## monoclinic InSbTe3 (space group P21/m)
r²SCAN+rVV10 results
average volume per atom: 32.2 Å³ per atom

## tetragonal Hf3CuH4 (space group P4/mmm)
r²SCAN results
average volume per atom: 10.7 Å³ per atom

## rhombohedral BaIn2Sb2 (space group R3m)
r²SCAN+rVV10 results
average volume per atom: 35.6 Å³ per atom

## LiGaH4 (space group Cmcm)
r²SCAN+rVV10 results
average volume per atom: 10.4 Å³ per atom

## tetragonal Rb2In5As (space group P4/nmm)
r²SCAN results
average volume per atom: 31.6 Å³ per atom

## tetragonal Zn4In3N5F2 (space group I-4m2)
r²SCAN+rVV10 results
average volume per atom: 13.8 Å³ per atom

## monoclinic CsInPo2 (space group C2/c)
r²SCAN+rVV10 results
average volume per atom: 44.6 Å³ per atom

## Rh5GaSn2 (space group I4/mcm), no spin
r²SCAN results
average volume per atom: 15.6 Å³ per atom

## orthorhombic LiMoO3 (space group Imm2)
PBEsol results
average volume per atom: 10.3 Å³ per atom

## tetragonal BaSn4Te5 (space group I4/m)
r²SCAN+rVV10 results
average volume per atom: 34.3 Å³ per atom

## tetragonal Li4Cu2SbAs (space group P-4m2)
r²SCAN results
average volume per atom: 14.3 Å³ per atom

## tetragonal CaZnAl3 (space group I4mm)
r²SCAN results
average volume per atom: 19.7 Å³ per atom

## orthorhombic Cs2Ni3S4 (space group Fmmm)
r²SCAN results
average volume per atom: 24.6 Å³ per atom

## tetragonal MgIr2Al2 (space group I4/mmm)
r²SCAN+rVV10 results
average volume per atom: 14.3 Å³ per atom

## tetragonal CsCu2S2 (space group I4/mmm)
r²SCAN+rVV10 results
average volume per atom: 21.0 Å³ per atom

## Cs2K2BeP2 (space group R-3m)
r²SCAN+rVV10 results
average volume per atom: 35.6 Å³ per atom